Simulation summary

Compound	Space group	Case	Functional	Remark	Result
tetragonal BeCdSi2As4	I-4	-	WC	-	hole effective mass (harmonic mean over directions) 0.190 mₑ
orthorhombic Cd3Zn2Se2Te3	Imm2	-2% biaxial strain in the (010) plane	DFT-PBEsol	-	atomic volume 28.4 Å³ per atom
ZrNi2Si2	I4/mmm	-	HISS	without LO-TO splitting	highest Γ-point phonon frequency 491 cm-1
Ti4Ta3VMn2	Amm2	-	BLYP	-	calculated energy band gap 0.00 eV
ZrSn2S3Se3	P3m1	+1.5% uniaxial strain along [11-20]	rVV10	-	softest optical mode frequency at q = 0 (negative if unstable) 21.58 cm-1
rhombohedral NaLiSn2F6	R3	-	MS0	-	calculated energy band gap 4.19 eV
tetragonal Ti4CN3	I4/mmm	-	DFT-r2SCAN	-	density of states within about 0.2 eV of the Fermi energy 0.322 states/eV per atom
rhombohedral BaNiSn2	R-3m	-	GAM	without LO-TO splitting	highest Γ-point phonon frequency 167 cm-1
PtNi	R-3m	-1% biaxial strain in the (11-20) plane	DFT (LDA)	-	atomic volume 12.6 Å³ per atom
monoclinic ordered NbAs0.25P0.75	C2	+1.5% biaxial strain in the (001) plane	DFT-r2SCAN	-	atomic volume 16.8 Å³ per atom
cubic Sc3NbO	Pm-3m	-	DFT (LDA)	without LO-TO splitting	highest Γ-point phonon frequency 443 cm-1
PtSnTe3S	P3m1	+0.5% uniaxial strain along [11-20]	r2SCAN+D3(BJ)	-	softest optical mode frequency at q = 0 (negative if unstable) 28.01 cm-1
orthorhombic MoW2Co	Ama2	-	DFT (LDA)	doubtful	mixing enthalpy with respect to Pm-3n Mo3Co and Pm-3n W3Co 4.811 meV atom⁻¹
HfWSi2C4	P3m1	-	PET-OMAD-S (machine-learned potential)	-	ΔEf 0.08 eV/atom
orthorhombic BiMoN3	Pmc21	-	r2SCAN+SOC	-	atomic volume 14.3 Å³ per atom
tetragonal Ba2V2Se2OF2	I4/mmm	-	MACE-MPA-0 (machine-learned potential)	not the ground state; without LO-TO splitting	highest Γ-point phonon frequency 370 cm-1
orthorhombic Au2ZnSiS4	Pmn21	-	DD-PBE0+SOC	-	calculated energy band gap 2.39 eV
trigonal Th2N2Se	P-3m1	-	LAK	-	atomic volume 21.0 Å³ per atom
trigonal Al3Co2	P-3m1	-	DFT-HSE06	-	elastic stiffness constant C33 311.1 GPa; elastic stiffness constant C44 77.89 GPa; VRH Poisson's ratio 0.272; longitudinal wave speed cL in a polycrystal 7.305 km s⁻¹; isotropic aggregate VS 4.088 km s⁻¹; Debye temperature (elastic) 573.9 K
trigonal YTlGeI6	P312	-	SevenNet-l3i5 (machine-learned potential)	-	softest optical mode frequency at q = 0 (negative if unstable) 19.83 cm-1
monoclinic K6PbGeSe6	Cm	-	r2SCAN+D3(BJ)	-	calculated energy band gap 1.50 eV
tetragonal Hf2GeN4	I-42d	+2.4% uniaxial strain along [001]	DFT-r2SCAN	-	atomic volume 12.9 Å³ per atom
tetragonal IrPt2Pd	P4/mmm	on the lattice of CoPt2Pd	DFT-r2SCAN	without LO-TO splitting	highest Γ-point phonon frequency 222 cm-1
Cu2Au	Immm	-	DFT-r2SCAN	-	ΔEf -0.03 eV/atom
tetragonal La2MnO4	I4/mmm	-	DFT-r2SCAN	not the ground state	atomic volume 14.8 Å³ per atom
γ-titanium aluminide	-	-3% uniaxial strain along [001], other dimensions held	DFT (LDA)	-	softest optical mode frequency at q = 0 (negative if unstable) 294.3 cm-1
rhombohedral RuCo2Ni2	R-3m	-	DFT (LDA)	-	density of states within about 0.2 eV of the Fermi energy 1.330 states/eV per atom; spin polarisation near the Fermi level -35.98 %; maximum site-projected spin moment 1.589 Bohr magnetons
hexagonal RbLiTe	P-6m2	-	revPBE0	-	calculated direct gap Eg,dir 3.739 eV
In2Ga2AsSb3	P-4m2	-	DFT-HSE06	doubtful: the gap is so narrow that the bands may be inverted	hole effective mass (harmonic mean over directions) 0.047 mₑ
cubic TiPH	F-43m	-	DFT-HSE06	-	ΔEf -0.17 eV/atom
tetragonal Rb2CrF5	P4/mmm	+4.5% biaxial strain in the (001) plane	PBEsol+DMFT	-	maximum dynamically screened moment of a d shell in the paramagnetic state 2.924 Bohr magnetons; maximum equal-time d-shell moment 3.007 Bohr magnetons
Rb2TiBr4Cl2	I4/mmm	-	DFT-PBEsol	-	static dielectric constant κ 9.6